{"compound": "β-Si3N4(0001) functionalized with NH2 at 6.0/nm² and NH at 6.0/nm²", "system": "band of the wag of BH2 bonded to B and N (mixed with the twist of BH2 bonded to B and N; the higher in wavenumber of 2 such; one mode per cell) at the reacting site after the step N-H* + B2H6 → N-B2H5* + H2, simulation cell of 1.5 nm²", "method": "PBEsol", "remark": "not checked against measurements; the product may have lower forms", "infrared band strength per cell for out-of-plane polarisation [km/mol]": 31}
{"compound": "dried amorphous SiO2 with strained, exposed Si sites and 1.4 free OH/nm²", "system": "band of the antisymmetric Si-C stretch of CH3 bonded to Si (mixed with the rock of CH3 bonded to Si; 2 modes per cell) at the reacting site after the step O-H* + SiMe3(NMe2) → O-SiMe3* + HNMe2, simulation cell of 1.5 nm²", "method": "rev-vdW-DF2", "remark": "not checked against measurements; one small patch, and a learned potential made the glass; the product may have lower forms", "infrared band strength per cell for out-of-plane polarisation [km/mol]": 1.1}
{"compound": "hydroxylated monoclinic HfO2(-111) with terminal and bridging OH densities of 2.3 and 2.3 nm⁻² respectively", "system": "band of the umbrella of CH3 bonded to Al (one mode per cell) at the reacting site after the step O-H* + AlMe3 → O-AlMe2* + CH4, simulation cell of 1.3 nm²", "method": "rev-vdW-DF2", "remark": "not checked against measurements; the product may have lower forms", "infrared band strength per cell for out-of-plane polarisation [km/mol]": 13}
{"compound": "bare Mo(110)", "system": "band of the symmetric N-H stretch of NH2 bonded to two Mo (one mode per cell) at the reacting site before the step NH2* → NH* + H* (earlier: NH2 is adsorbed alone), 1.1 nm² cell", "method": "r²SCAN+rVV10", "remark": "not checked against measurements", "infrared band strength per cell for out-of-plane polarisation [km/mol]": 1.7}